Computed values

r2SCAN+rVV10 predicts that Fe_n (n = 3) on O-precovered Ru(0001) (¼ ML O in hcp hollows, 2×2 periodicity) (best structure found, including reacted configurations) (remark: it reacts with the surface, and a lower structure may well be missing; the slab's magnetism may be an artefact) has a closest Fe···Fe contact within the cluster of 2.68 Å, a minimum distance to surface O atoms of 1.89 Å, a Bader net charge on the supported cluster (positive = electron-deficient) of 2.27 e, a cluster net spin magnetic moment from Hirshfeld analysis of 3.3 μ_B and an adhesion energy relative to the free cluster frozen in its supported geometry (positive = bound) of 10.40 eV. r2SCAN+rVV10 predicts that ZnO(101̄0)-supported Fe_5 (clean surface, wurtzite phase) (most stable isomer lying flat on the surface) has a closest Fe···Fe contact within the cluster of 2.25 Å, a minimum distance to surface O atoms of 1.88 Å, a Bader net charge on the supported cluster (positive = electron-deficient) of 1.52 e, a cluster net spin magnetic moment from Hirshfeld analysis of 16.8 μ_B and an adhesion energy relative to the free cluster frozen in its supported geometry (positive = bound) of 8.66 eV. r2SCAN+rVV10 predicts that Fe6 cluster adsorbed on clean NiAl(110) (lowest-energy 3D or upright configuration) has a closest Fe···Fe contact within the cluster of 2.35 Å, a minimum distance to surface Ni atoms of 2.37 Å, a Bader net charge on the supported cluster (positive = electron-deficient) of -0.24 e, a cluster net spin magnetic moment from Hirshfeld analysis of 19.0 μ_B and an adhesion energy relative to the free cluster frozen in its supported geometry (positive = bound) of 11.40 eV. r2SCAN+rVV10 predicts that Fe3 cluster adsorbed on clean ZrN(100) (most stable isomer lying flat on the surface) (remark: its magnetic state differs between methods) has a closest Fe···Fe contact within the cluster of 2.46 Å, a minimum distance to surface N atoms of 1.89 Å, a Bader net charge on the supported cluster (positive = electron-deficient) of -0.30 e, a cluster net spin magnetic moment from Hirshfeld analysis of 9.4 μ_B and an adhesion energy relative to the free cluster frozen in its supported geometry (positive = bound) of 6.83 eV. r2SCAN+rVV10 gives a 3-atom Fe cluster on bare C54-TiSi2(001) (lowest form found, including any reaction with the surface) (remark: may include a change of the surface itself; it reacts with the surface, and a lower structure may well be missing; its magnetic state differs between methods; the thin slab distorts; the surface is metastable, as it has a lower form) a closest Fe···Fe contact within the cluster of 2.41 Å, a minimum distance to surface Si atoms of 2.20 Å, a Bader net charge on the supported cluster (positive = electron-deficient) of -1.15 e, a cluster net spin magnetic moment from Hirshfeld analysis of 5.6 μ_B and an adhesion energy relative to the free cluster frozen in its supported geometry (positive = bound) of 11.19 eV.